crystal; symmetry; theory; energy of mixing ΔE_mix (reference states: ZnS and CdS, both in space group F-43m) [meV atom⁻¹]
tetragonal ordered Zn0.5Cd0.5S; P-4m2, no. 115; AM05; 17.09